{"compound": "the reaction CH3C(CH2)CHC(CH3)CH2O* + O* → CH3C(CH)CHC(CH3)CH2O* + OH* on Ru(0001)", "method": "r²SCAN+rVV10//rev-vdW-DF2", "remark": "not checked against measurements", "ΔE_rxn (species adsorbed separately) [eV]": 0.23}